DFT results

Task: estimate the HSE06 hybrid DFT result for TaNi<sub>2</sub>Al intermetallic (#123) (remark: without LO-TO splitting).
Answer: highest Γ-point phonon frequency 312 cm-1

Q: What does DFT (PBEsol) give for Al5P3Sb2 (I-4m2)?
A: The heat of formation is -0.34 eV atom⁻¹.